According to r2SCAN, MnPt5 (space group C2/m, monoclinic) has an elastic constant C11 of 309 GPa, an elastic constant C12 of 195 GPa, an elastic constant C13 of 192 GPa, an elastic constant C22 of 359 GPa, an elastic constant C23 of 157 GPa and an elastic constant C33 of 379 GPa.

At the r2SCAN+rVV10 level, NiAu2Sb6 (space group P-31m) shows a real part ε1 of the complex permittivity for 633 nm light of -17 and an imaginary part of the dielectric function at 633 nm of 29.

According to r2SCAN+rVV10, Fr2TlBr4 (space group I4/mmm, tetragonal) has an intraband plasma frequency of 2.18 eV, an rms Fermi velocity ⟨v_F²⟩^(1/2) of 7.81 ×10⁵ m/s, a ρ0 × λ of 80.3 ×10⁻¹⁶ Ω m², a minimum unscreened plasma frequency of 0.10 eV, a maximum plasma frequency of 2.67 eV and a ρλ along the most favorable axis of 53.6 ×10⁻¹⁶ Ω m².

At the r2SCAN level, BaCoIn6 (space group P4/mmm) shows a mean atomic volume of 26.3 Å3/atom.